At the HSE06 hybrid DFT level, KLaRhO3 (space group C2/m) shows a computed band gap of 0.0 eV. According to r2SCAN+rVV10, Sn2BiSb (space group R-3m) has a computed band gap of 0.0 eV. At the HSE06 hybrid DFT level, Ba3CuTa2O9 (space group C2/m) shows a computed band gap of 3.6 eV. At the HSE06 hybrid DFT level, Ni3Rh4Ge (space group I4/mmm) shows a computed band gap of 0.0 eV. At the r2SCAN meta-GGA level, AlRhF6 (space group R-3) shows a computed band gap of 2.5 eV. At the r2SCAN meta-GGA level, Np2ClF6 (space group Immm) shows a computed band gap of 0.0 eV. According to r2SCAN meta-GGA, Pt2CuSn4 (space group R-3m) has a computed band gap of 0.0 eV. According to r2SCAN+rVV10, K2YSbTe4 (space group P2/m) has a computed band gap of 1.5 eV.